Calculated properties

Compound & Space group & Case & Functional & Magnetization M [μ_B/atom] \\
\hline
cubic K$_{2}$VBr$_{6}$ & Fm-3m, #225 & ↑↓↑↓ spin stacking of (001) planes & hybrid DFT (HSE06) & 0.0 \\